hexagonal molybdenum monocarbide (space group P6₃/mmc, hexagonal), tin substituting for molybdenum, 1 in 18
functional: DFT-PBE
density of states within about 0.4 eV of the Fermi level: 0.356 states/eV per atom

Cu2Sb-type manganese aluminum germanide (space group P4/nmm, tetragonal)
functional: DFT-PBEsol
density of states within about 0.4 eV of the Fermi level: 0.584 states/eV per atom
spin polarisation near the Fermi level: -34.82 %
largest spin moment on one atom: 1.821 μB
expt.: ordered moment = 1.7 μB (Cu2Sb type, for Mn, M(I) site)